Computed values

Task: estimate the r2SCAN meta-GGA result for BaIrZn3 [Pm-3m, No. 221].
Answer: dNN(Ir–Zn) 2.43 angstrom and dNN(Ba–Zn) 3.44 angstrom

Task: estimate the r2SCAN meta-GGA result for La3Co7Ni2 [R-3m].
Answer: shortest Co–Co bond length 2.46 angstrom, dNN(Co–Ni) 2.49 angstrom, dNN(La–Ni) 2.86 angstrom and dNN(La–Co) 2.94 angstrom

Q: What does r2SCAN meta-GGA give for EuNiAs2 [Cmcm, No. 63]?
A: The dNN(Ni–As) is 2.33 angstrom and the dNN(Eu–As) is 3.12 angstrom.

Task: estimate the r2SCAN+rVV10 result for Li3AtBr2 [Cc, No. 9].
Answer: dNN(Li–Br) 2.51 angstrom and dNN(Li–At) 2.81 angstrom

Task: estimate the r2SCAN+rVV10 result for CuSeO3 [C2/m, No. 12].
Answer: dNN(Se–O) 1.70 angstrom and dNN(Cu–O) 1.92 angstrom

Q: What does r2SCAN meta-GGA give for Mg2Rh4InSn [P4/mmm]?
A: The dNN(Mg–Rh) is 2.71 angstrom, the dNN(Rh–Sn) is 2.71 angstrom and the dNN(Rh–In) is 2.74 angstrom.

Q: What does r2SCAN+rVV10 give for NaH2PO2 [C2/m, No. 12]?
A: The dNN(H–P) is 1.42 angstrom, the dNN(P–O) is 1.50 angstrom and the dNN(Na–O) is 2.26 angstrom.

Task: estimate the r2SCAN+rVV10 result for K2CrHf2Se6 [C2/m, No. 12].
Answer: dNN(Cr–Se) 2.60 angstrom, dNN(Hf–Se) 2.65 angstrom and dNN(K–Se) 3.23 angstrom

Task: estimate the r2SCAN meta-GGA result for ZnBeSe2 [Pmc2_1, No. 26].
Answer: dNN(Be–Se) 2.23 angstrom and dNN(Zn–Se) 2.43 angstrom

Task: estimate the r2SCAN meta-GGA result for Gd2O2(CO3) [Cmcm, No. 63].
Answer: dNN(C–O) 1.27 angstrom and dNN(Gd–O) 2.32 angstrom

Q: What does r2SCAN meta-GGA give for Cu5Al [Amm2, No. 38]?
A: The shortest Cu–Cu bond length is 2.52 angstrom and the dNN(Cu–Al) is 2.55 angstrom.

Q: What does r2SCAN meta-GGA give for FeHf8Te6 [Pmmn, No. 59]?
A: The dNN(Fe–Hf) is 2.59 angstrom and the dNN(Hf–Te) is 2.85 angstrom.